Calculated properties

cubic zirconium(IV) nitride (I-43d, #220) by DFT-PBE => lowest q = 0 optical phonon frequency ν<sub>opt</sub> (minus sign if imaginary) 83.14 cm^-1
tetragonal Pb<sub>2</sub>ZrNbO<sub>6</sub> (P4/mmm, #123) by SevenNet-l3i5 (machine-learned potential) => lowest q = 0 optical phonon frequency ν<sub>opt</sub> (minus sign if imaginary) -116.0 cm^-1
wurtzite BP (P63mc), +0.5% biaxial strain in the (0001) plane by GFN1-xTB (tight binding) => lowest q = 0 optical phonon frequency ν<sub>opt</sub> (minus sign if imaginary) 191.5 cm^-1
rhombohedral cadmium chloride (R-3m, #166), +4.5% [0001]/[1-100] shear strain by PBE+D3(BJ) => lowest q = 0 optical phonon frequency ν<sub>opt</sub> (minus sign if imaginary) 123.6 cm^-1
tetragonal BaSr<sub>2</sub>Zr<sub>3</sub>O<sub>9</sub> (P4/mmm, #123) by MACE-MPA-0+D3(BJ) (machine-learned potential) => lowest q = 0 optical phonon frequency ν<sub>opt</sub> (minus sign if imaginary) -66.40 cm^-1
half-Heusler ScPdSb (F-43m, #216), (110) in-plane biaxial strain of +1.5% by SevenNet-l3i5+D3(BJ) (machine-learned potential) => lowest q = 0 optical phonon frequency ν<sub>opt</sub> (minus sign if imaginary) 164.8 cm^-1
trigonal HgZnS<sub>2</sub> (P3m1, #156), (10-10) in-plane biaxial strain of -1% by Stillinger-Weber (force field) => lowest q = 0 optical phonon frequency ν<sub>opt</sub> (minus sign if imaginary) 79.72 cm^-1
hexagonal MoW<sub>6</sub>Co (P-6m2, #187) by MACE-MPA-0 (machine-learned potential) => lowest q = 0 optical phonon frequency ν<sub>opt</sub> (minus sign if imaginary) -51.53 cm^-1